DFT results

At the r2SCAN level, YSc₂In₃N₆ (space group Imm2) shows a ΔH_f of -0.97 eV/atom. According to r2SCAN, ordered Sc₁.₅In₀.₅BN₃ (space group C2) has a ΔH_f of -0.90 eV/atom. According to MACE-MPA-0 (machine-learned potential), ordered In₀.₇₅Al₀.₂₅N (space group P3m1) has a ΔH_f of -0.26 eV/atom. At the r2SCAN level, CrVPt₂Cd₂ (space group Cm) (remark: doubtful: it includes the strain energy of another functional's geometry) shows a ΔH_f of -0.05 eV/atom. At the PBEsol level, Cu₂NiSb (space group Fm3̄m) shows a ΔH_f of 0.12 eV/atom. At the BLYP level, Ta₄CN₃ (space group Cmmm) (remark: doubtful: it includes the strain energy of another functional's geometry) shows a ΔH_f of -0.70 eV/atom. At the revTPSS level, Hf₃Nb₂WN₆ (space group Cmmm) (remark: doubtful: it includes the strain energy of another functional's geometry) shows a ΔH_f of -1.21 eV/atom. According to r2SCAN, SiAl₇ (space group P4/mmm) has a ΔH_f of 0.07 eV/atom. According to r2SCAN+rVV10, Ta₂ReMoP₄ (space group Pmm2) has a ΔH_f of -0.70 eV/atom. According to MACE-MPA-0 (machine-learned potential), TaWS₄ (space group P3̄m1) (remark: doubtful: it includes the strain energy of another functional's geometry) has a ΔH_f of -0.90 eV/atom. According to PBEsol, La₂ScFeO₆ (space group R3̄) has a ΔH_f of -3.03 eV/atom. According to PBEsol, Ta₂Mo₂TiC₅ (space group I4/mmm) has a ΔH_f of -0.45 eV/atom.